PBEsol predicts that Pt2LiIn (P4/mmm) has a volume of 15.3 Å³/atom.